First-principles data

## Co2PtNi (space group I4/mmm), biaxial ε_∥ = -2%, (100) plane
HSE06 results
magnetic moment: 1.35 μ_B/atom